{"compound": "Rb2MnBr4", "space_group": "Fmmm", "system": "uniaxial strain ∥ [001]: +2%", "method": "r²SCAN", "average volume per atom [Å3/atom]": 34.8}
{"compound": "Ga3SbAs2", "space_group": "I-4m2", "method": "PBEsol+D3", "average volume per atom [Å3/atom]": 24.7}